Calculated properties

| Crystal | Symmetry | Method | Result |
|---|---|---|---|
| Pt2Ni3Fe3 | Pmmm | r2SCAN meta-GGA | density of states at the Fermi level with spin-orbit coupling 0.47 per eV per atom; spin-orbit-corrected cohesive energy E_coh 4.97 eV per atom |
| Al2Au3La | Cmmm | r2SCAN meta-GGA | density of states at the Fermi level with spin-orbit coupling 0.42 per eV per atom |
| AuSr5P | P2_1/m | r2SCAN meta-GGA | density of states at the Fermi level with spin-orbit coupling 0.47 per eV per atom |
| Sn3Pt2MgBa2 | Cm | r2SCAN meta-GGA | density of states at the Fermi level with spin-orbit coupling 0.40 per eV per atom |
| InScTe2 | R-3m | r2SCAN+rVV10 | density of states at the Fermi level with spin-orbit coupling 0.14 per eV per atom |
| SnAg2 | I4/mmm | r2SCAN meta-GGA | density of states at the Fermi level with spin-orbit coupling 0.31 per eV per atom |
| Au6Pd5Ni | Immm | r2SCAN meta-GGA | density of states at the Fermi level with spin-orbit coupling 0.50 per eV per atom |
| Zn8VHf3 | R3m | r2SCAN meta-GGA | density of states at the Fermi level with spin-orbit coupling 0.33 per eV per atom; spin-orbit-corrected cohesive energy E_coh 3.13 eV per atom |
| PtMn2Zr3 | P4/mmm | r2SCAN meta-GGA | density of states at the Fermi level with spin-orbit coupling 0.98 per eV per atom; spin-orbit-corrected cohesive energy E_coh 5.09 eV per atom |
| GaPt4Ge | P4/mmm | r2SCAN meta-GGA | density of states at the Fermi level with spin-orbit coupling 0.15 per eV per atom |
| YPt2Zn4 | P42/mnm | r2SCAN meta-GGA | density of states at the Fermi level with spin-orbit coupling 0.34 per eV per atom; spin-orbit-corrected cohesive energy E_coh 3.60 eV per atom |
| Ti2Hf4C3Sb3 | C2/c | r2SCAN meta-GGA | density of states at the Fermi level with spin-orbit coupling 0.49 per eV per atom |
| Au2Nb3 | I4/mmm | r2SCAN meta-GGA | density of states at the Fermi level with spin-orbit coupling 0.59 per eV per atom |
| Pt3Pd2Ti3 | Immm | r2SCAN meta-GGA | density of states at the Fermi level with spin-orbit coupling 0.68 per eV per atom |
| ZnPdIr2Sc4 | R-3m | r2SCAN meta-GGA | density of states at the Fermi level with spin-orbit coupling 0.54 per eV per atom |
| ScMg2ZrAg2Au2 | P-4m2 | r2SCAN meta-GGA | density of states at the Fermi level with spin-orbit coupling 0.59 per eV per atom |